Simulation summary

optB86b-vdW gives Ti2S3Se (Cm) (remark: doubtful: it includes the strain energy of another functional's geometry) a ΔHf of -1.26 eV/atom.
SevenNet-l3i5 (machine-learned potential) gives SnNaCsF6 (P3m1) a ΔHf of -2.70 eV/atom.
r2SCAN+D3(BJ) gives Zn2PH (P-6m2) a ΔHf of 0.09 eV/atom.
MACE-MPA-0 (machine-learned potential) predicts that K2Sb2HfS6 (P-3) has a ΔHf of -0.96 eV/atom.
r2SCAN predicts that PbSiSb2 (P3m1) (remark: doubtful: it includes the strain energy of another functional's geometry) has a ΔHf of 0.33 eV/atom.
PBEsol+D3(BJ) gives a sheet of CdCl2 (cadmium(II) chloride) a ΔHf of -1.13 eV/atom.
LDA predicts that Mo3Te (Fm-3m) (remark: doubtful) has a ΔHf of 0.41 eV/atom.
PET-OMat-S (machine-learned potential) predicts that Cd2WC2 (Imm2) has a ΔHf of 0.96 eV/atom.
LDA gives Pt3GeO4 (Cm) (remark: doubtful: it includes the strain energy of another functional's geometry) a ΔHf of -0.36 eV/atom.
LDA predicts that HfO2 (hafnium dioxide) (P4_2/nmc) (remark: doubtful: it includes the strain energy of another functional's geometry) has a ΔHf of -3.97 eV/atom. In the lab, HfO2 (monoclinic, P21/c) shows a formation enthalpy of -1144.7 kJ/mol (298 K).
PBE+U gives NiFeK2F6 (Pbam) a ΔHf of -2.74 eV/atom.
LDA predicts that In8N5As3 (Pm) has a ΔHf of -0.05 eV/atom.